| compound | space group | system | method | heat of formation [eV/atom] |
|---|---|---|---|---|
| LiThRhPb | F-43m, cubic | - | r²SCAN | -0.61 |
| NaCu$_{2}$VSe$_{4}$ | P2, monoclinic | spin-unpolarized | r²SCAN+rVV10 | -0.69 |